We ran r2SCAN+rVV10 on Ag2PSe5 (P1) and found that its shear elastic modulus is 13.1 GPa, its Young's modulus of elasticity is 34.2 GPa, its Poisson's ratio is 0.31, its crystallographic density D_x is 5.43 g/cm³, its bulk modulus under hydrostatic loading is 26.7 GPa and its universal anisotropy factor A_U is 1.2.